Simulation summary

Q: What does HSE06 on r2SCAN geometries give for Si-site Ru at a full 60° dislocation in Si (Fd$\bar{3}$m, #227) (Burgers vector 1/2⟨110⟩, line along ⟨110⟩, glide plane (111), core structure: glide set, with a 5/7 ring and its core atoms paired along the line, one defect per 15.4 Å of line) (remark: the same calculation in r2SCAN missed its lab check)?
A: The defect–dislocation interaction energy, attraction counted as positive, Fermi energy 0.23 eV above the valence band edge is 0.85 eV and the defect–dislocation interaction energy, attraction counted as positive, Fermi energy 0.73 eV above the valence band edge is 0.85 eV.

Task: estimate the dielectric-dependent r2SCAN hybrid on r2SCAN geometries result for Se_P substitutional defect at a 90° Shockley partial with P core in indium phosphide (InP) (F$\bar{4}$3m, #216) (Burgers vector 1/6⟨112⟩, line along ⟨110⟩, glide plane (111), core structure: glide set, with the double-period reconstruction, one defect per 16.7 Å of line) (remark: the same calculation in r2SCAN missed its lab check in Si; only the best place tried, as it's hardly bound or is repelled; includes the potential of a charged line, which depends on the cell).
Answer: defect–dislocation interaction energy at defect charge q = +1, with attraction counted as positive -0.15 eV

Q: What does dielectric-dependent r2SCAN hybrid on r2SCAN geometries give for Mg on Ga's site at the P core of the Lomer edge dislocation in GaP (F-43m) (Burgers vector 1/2⟨110⟩, line along ⟨110⟩, glide plane (001), core structure: 5/7 ring, one defect per 15.4 Å of line) (remark: the same calculation in r2SCAN missed its lab check in Si; includes the potential of a charged line, which depends on the cell; the crystal between the cell's cores is strongly sheared)?
A: The defect–dislocation interaction energy at defect charge q = -1, with attraction counted as positive is 1.41 eV.

Task: estimate the HSE06 on r2SCAN geometries result for Mo_Si at a 90° Si-core Shockley partial on the (0001) basal plane of SiC (P6$_{3}$mc, #186) (4H polytype, Burgers vector 1/3⟨1-100⟩, line along ⟨11-20⟩, glide plane (0001), core structure: glide set, with the single-period reconstruction, one defect per 12.3 Å of line) (remark: the same calculation in r2SCAN missed its lab check in Si).
Answer: defect–dislocation interaction energy, attraction counted as positive, Fermi energy 0.76 eV above the valence band edge 1.24 eV and defect–dislocation interaction energy, attraction counted as positive, Fermi energy 2.61 eV above the valence band edge 1.31 eV

Q: What does r2SCAN give for silicon impurity on a germanium site at a pure-edge Lomer dislocation in Ge (Fd$\bar{3}$m, #227) (Burgers vector 1/2⟨110⟩, line along ⟨110⟩, glide plane (001), core structure: 5/7 ring, one defect per 16.1 Å of line) (remark: this method missed its lab check in Si; the clean dislocation would itself be charged; the crystal between the cell's cores is strongly sheared)?
A: The defect–dislocation interaction energy at defect charge q = 0, with attraction counted as positive is 0.15 eV.

Task: estimate the dielectric-dependent r2SCAN hybrid on r2SCAN geometries result for copper interstitial at the As-core 90-degree Shockley partial in aluminum arsenide (AlAs) (F$\bar{4}$3m, #216) (Burgers vector 1/6⟨112⟩, line along ⟨110⟩, glide plane (111), core structure: glide set, with the double-period reconstruction, one defect per 16.1 Å of line) (remark: the same calculation in r2SCAN missed its lab check in Si; includes the potential of a charged line, which depends on the cell).
Answer: dislocation binding energy with the Fermi level at the middle of the band gap, positive if attractive, defect charge +1 in the bulk and -1 at the dislocation core 0.81 eV